Computed values

AgCu5O2 (Cm)
functional: MACE-MPA-0 (machine-learned potential)
remark: doubtful: the cell and its end members may not have kept one structure
energy of mixing from Ag3O and Cu3O in the P-31m structure: 7.725 meV/atom

AlB3N3Sb (Cm)
functional: r2SCAN meta-GGA
density of states within about 0.2 eV of the Fermi level: 0.095 states/eV per atom

D019 GaFe3, +1.6% strain along [0001], no Poisson relaxation
functional: DFT (PBEsol)
mean distance to the nearest neighbour: 2.470 Å
shortest distance from Fe to its first shell of neighbours: 2.444 Å
longest distance from Fe to its first shell of neighbours: 2.649 Å

CuRbCs4O2Te (P4/mmm), shear strain of +3.38% between the [110] and [001] directions
functional: SevenNet-0 (machine-learned potential)
remark: without LO-TO splitting
highest zone-center phonon frequency: 617 cm⁻¹

Ag2MgSr2Ba (I4mm)
functional: r2SCAN meta-GGA
volume: 33 Å³ per atom

Al2InBN4 (P-42m), (001)-plane biaxial strain: +3%
functional: optB88-vdW
energy relative to the unstrained cell: 17.36 meV/atom
mean in-plane stress, positive in tension: 8.691 GPa

ZnCd4SSe4 (Imm2)
functional: r2SCAN meta-GGA
remark: without LO-TO splitting
highest zone-center phonon frequency: 270 cm⁻¹

AlSc2YN4 (R-3m), (10-10)-plane biaxial strain: -1.6%
functional: DFT (PBEsol)
energy relative to the unstrained cell: 8.025 meV/atom
mean in-plane stress, positive in tension: -7.350 GPa

Zn4Si (Cmmm)
functional: r2SCAN meta-GGA
density of states within about 0.2 eV of the Fermi level: 0.277 states/eV per atom
Drude plasma energy (mean over directions): 8.044 eV
resistivity times mean free path, ρλ (mean over directions): 9.461 10⁻¹⁶ Ω m²

RbCsTeF6 (P3), (0001)-plane biaxial strain: -0.5%
functional: DFT (PBEsol)
lowest optical phonon at the zone centre (negative if imaginary): 40.84 cm⁻¹
mean electronic relative permittivity: 2.486
long-wavelength refractive index (mean over directions): 1.577
birefringence (extraordinary less ordinary index): -0.054

CaBaSi (Pnma)
functional: DFT (PBEsol)
remark: without LO-TO splitting
highest zone-center phonon frequency: 226 cm⁻¹

Fe2P-type BaCl2
functional: revPBE0
theoretical band gap: 6.7 eV